{"compound": "FeCu4S4", "space_group": "I-42m", "system": "+1% uniaxial strain along [001]", "method": "r2SCAN", "mean transverse strain [%]": -0.373}
{"compound": "HfFeNiSi2", "space_group": "I-4m2", "system": "-2.4% uniaxial strain along [001]", "method": "r2SCAN", "mean transverse strain [%]": 0.748}
{"compound": "ZnSiN₂ (zinc silicon nitride)", "space_group": "R-3m, #166", "system": "uniaxial [0001] strain of +1.5%", "method": "r2SCAN", "mean transverse strain [%]": -0.193}
{"compound": "2H-tungsten(IV) telluride", "system": "uniaxial [0001] strain of +0.8%", "method": "r²SCAN+rVV10", "mean transverse strain [%]": -0.052}